Simulation summary

r2SCAN meta-GGA gives Cl_N in AlN (charge q = 0, with off-site relaxation of Cl) an on-site force constant of Cl along the softest direction of 7.7 eV/Å², an on-site force constant of Cl along the intermediate principal axis of 7.7 eV/Å² and a maximum principal value of the onsite force-constant tensor Φii of the chlorine atom of 25.1 eV/Å².